Simulation summary

Within GGA-PBE, trigonal ScGaN$_2$ [P3m1] (-1% biaxial strain in the (11-20) plane) is found to have a lowest optical phonon at the zone centre (negative if imaginary) of 144.2 cm⁻¹, a mean electronic relative permittivity of 6.597 and a long-wavelength refractive index (mean over directions) of 2.568.
A 2D sheet of germanium monosulfide (+1.5% uniaxial strain along a shortest lattice vector, other dimensions held) was studied in SevenNet-0 (machine-learned potential), where its lowest optical phonon at the zone centre (negative if imaginary) equals 59.09 cm⁻¹.
Within SevenNet-l3i5 (machine-learned potential), tetragonal HfRu$_2$TiO$_8$ [P4mm] is found to have a lowest optical phonon at the zone centre (negative if imaginary) of -195.8 cm⁻¹.
Within GGA-PBEsol, HfWO5 [Pmma] (at 5 GPa) is found to have a lowest optical phonon at the zone centre (negative if imaginary) of -152.8 cm⁻¹.
Within GGA-PBEsol, trigonal lanthanum yttrium oxide [P3m1] (-1.5% biaxial strain in the (10-10) plane) is found to have a lowest optical phonon at the zone centre (negative if imaginary) of 122.3 cm⁻¹.
hcp Ni [P63/mmc] was studied in revPBE, where its lowest optical phonon at the zone centre (negative if imaginary) equals 115.3 cm⁻¹.
Within DFT-LDA, Li2Be2SiS [P4mm] (remark: doubtful) is found to have a lowest optical phonon at the zone centre (negative if imaginary) of 61.82 cm⁻¹.
rhombohedral Co$_3$PdSi$_4$ [R3] was studied in PET-OMat-S (machine-learned potential), where its lowest optical phonon at the zone centre (negative if imaginary) equals 128.8 cm⁻¹.
Within GGA-PBEsol, TaNbP2 [Imm2] (+1% uniaxial strain along [100]) (remark: doubtful: the k-mesh, or the interpolation on it, may be too coarse) is found to have a lowest optical phonon at the zone centre (negative if imaginary) of 160.7 cm⁻¹.
tetragonal Ag$_5$Cl$_4$Br [I4/mmm] was studied in GGA-PBEsol, where its lowest optical phonon at the zone centre (negative if imaginary) equals 18.29 cm⁻¹ and its mean electronic relative permittivity equals 5.721.
rhombohedral ZnMnSSe [R3m] was studied in PET-OMat-S (machine-learned potential) (remark: not the ground state), where its lowest optical phonon at the zone centre (negative if imaginary) equals 58.64 cm⁻¹.
MnCoCl2Br2 [No. 12] was studied in rVV10 (remark: not the ground state), where its lowest optical phonon at the zone centre (negative if imaginary) equals 67.76 cm⁻¹.
Within PET-OMat-S (machine-learned potential), cubic Mg$_2$TlAl [F$\bar{4}$3m] is found to have a lowest optical phonon at the zone centre (negative if imaginary) of 94.84 cm⁻¹.
Within SevenNet-l3i5+D3(BJ) (machine-learned potential), triclinic Hf$_3$ZrO$_8$ [P1] is found to have a lowest optical phonon at the zone centre (negative if imaginary) of 117.5 cm⁻¹.
hcp Pt [P63/mmc] was studied in GFN1-xTB (tight binding) (remark: doubtful: it relaxed to a cell whose proportions differ from the given one's by over 8%), where its lowest optical phonon at the zone centre (negative if imaginary) equals 13.68 cm⁻¹.
Within r²SCAN+rVV10, tetragonal zirconium silicon telluride [P4/nmm] (-0.5% biaxial strain in the (100) plane) is found to have a lowest optical phonon at the zone centre (negative if imaginary) of 72.89 cm⁻¹.
orthorhombic stannic oxide [Pbcn] (on the lattice of TiO2) was studied in MACE-MPA-0 (machine-learned potential), where its lowest optical phonon at the zone centre (negative if imaginary) equals 100.5 cm⁻¹.
trigonal Mo$_2$Se$_3$Te [P3m1] (-3% biaxial strain in the (0001) plane, other dimensions held) was studied in PET-OMAD-S+D3(BJ) (machine-learned potential), where its lowest optical phonon at the zone centre (negative if imaginary) equals 38.99 cm⁻¹.
rhombohedral Sn$_2$Ge$_2$SSe$_3$ [R$\bar{3}$m] was studied in GGA-PBE, where its lowest optical phonon at the zone centre (negative if imaginary) equals -99.62 cm⁻¹.
tetragonal BaCaTi$_2$O$_6$ [I$\bar{4}$2m] (on the lattice of SrCaTi2O6) was studied in SevenNet-0 (machine-learned potential), where its lowest optical phonon at the zone centre (negative if imaginary) equals -90.11 cm⁻¹.
epsilon-iron (+3% uniaxial strain along [11-20]) was studied in GGA-PBE (remark: doubtful), where its lowest optical phonon at the zone centre (negative if imaginary) equals 229.7 cm⁻¹.
Within SevenNet-0 (machine-learned potential), orthorhombic CaCl2 [Pnnm] is found to have a lowest optical phonon at the zone centre (negative if imaginary) of 22.06 cm⁻¹.
Within PET-MAD-S 1.6 (machine-learned potential), trigonal CsTlTiBr$_6$ [P3m1] is found to have a lowest optical phonon at the zone centre (negative if imaginary) of 19.91 cm⁻¹.
Within GGA-PBEsol, monoclinic LuScSi$_2$O$_7$ [C2] is found to have a lowest optical phonon at the zone centre (negative if imaginary) of 117.3 cm⁻¹.
Rb2PtC2 [P-3m1] (on the lattice of Cs2PtC2) was studied in CHGNet 0.3.0 (machine-learned potential), where its lowest optical phonon at the zone centre (negative if imaginary) equals 11.93 cm⁻¹.
Within rev-vdW-DF2, orthorhombic SrPbAsI [Pmm2] is found to have a lowest optical phonon at the zone centre (negative if imaginary) of -28.16 cm⁻¹.
Within GGA-PBEsol, ZrHfN2 [P4/mmm] is found to have a lowest optical phonon at the zone centre (negative if imaginary) of 177.6 cm⁻¹.
Within PET-OMat-S+D3(BJ) (machine-learned potential), a 2D sheet of WMoS$_4$ (on the lattice of WMoSe4) is found to have a lowest optical phonon at the zone centre (negative if imaginary) of 137.3 cm⁻¹.
Within GGA-PBEsol, ZrNbN2 [P-6m2] (-1% biaxial strain in the (0001) plane) is found to have a lowest optical phonon at the zone centre (negative if imaginary) of 168.8 cm⁻¹.
A 2D sheet of MoReS$_4$ (+0.8% biaxial strain in its plane) was studied in PET-OMAD-S (machine-learned potential), where its lowest optical phonon at the zone centre (negative if imaginary) equals 98.63 cm⁻¹.
monoclinic Ge$_3$Si$_5$ [Cm] (-0.75% uniaxial strain along [100]) was studied in GGA-PBEsol, where its lowest optical phonon at the zone centre (negative if imaginary) equals 74.80 cm⁻¹.
Al3ScN4 [P-43m] was studied in GGA-PBE, where its lowest optical phonon at the zone centre (negative if imaginary) equals 268.3 cm⁻¹ and its mean electronic relative permittivity equals 5.381.